Computed values

LaAuTe2 (space group Pc) by HSE06 -> theoretical energy gap 2.0 eV